First-principles data

Calculations on V_N defect in the interface region of a-Al2O3 on a-Si3N4 (3.1 Å deep in the a-Si3N4 layer measured from interface 2, bonded to 3 Si) with hybrid DFT (HSE06) (remark: one site in one model; a metastable level; not converged with the cell's size; this method missed its lab check; includes rebonding) yield a vertical level above valence band of amorphous Si3N4 (charge 0 to +1) of 1.51 eV, a relaxation energy after the vertical transition (charge 0 to +1) of 1.68 eV and a mass-weighted displacement ΔQ between the charge states (+1/0) of 4.7 amu^½ Å.